m-HfO2, N_i–H_i complex, N↑ − N↓ equivalent to 1 μB at q = +1 and 0 μB at q = 0, higher-lying local minimum at q = +1 by HISS + one-dimensional multiphonon theory with HSE06 coupling (remark: one charge is never the lowest (negative U); the host also self-traps holes; from an extrapolated curve; such values missed their lab check badly, and real capture can be far faster) -> direct NMP hole capture cross section, 300 K, charge state 0 2.6e-15 cm²